Q: What does r²SCAN+rVV10//rev-vdW-DF2 give for Cu(111): AlH2(N(CH3)3)* -> AlH(N(CH3)3)* + H* (remark: this method puts whole depositions too far uphill)?
A: The reaction energy (each species adsorbed separately) is -0.03 eV.

Task: estimate the RPBE//rev-vdW-DF2 result for the reaction CH3CH* → CH3C* + H* on Mo/Si-terminated tetragonal MoSi2(110) (remark: not checked against measurements).
Answer: reaction energy (each species adsorbed separately) -0.44 eV

Q: What does r²SCAN+rVV10//rev-vdW-DF2 give for the reaction CCCHCC* → CCHCC* + C* on Ru(10-11) (remark: not checked against measurements)?
A: The reaction energy (each species adsorbed separately) is -0.82 eV.

Task: estimate the optB88-vdW//r²SCAN+rVV10 result for the reaction CoCp(CO)2 → Co(C5H5)(CO)* + CO (CoCp(CO)2 = dicarbonyl(cyclopentadienyl)cobalt) on amorphous SiO2 film surface with an areal OH density of 4.1/nm² (1.45 nm² supercell) (remark: not checked against measurements; one patch of a glass that a learned potential made; the slab has a lower form).
Answer: reaction energy (from the separated reactants to the adsorbed products) 1.01 eV, reaction energy (from the separated reactants to the separated products) 1.25 eV and desorption energy of the gaseous product 0.23 eV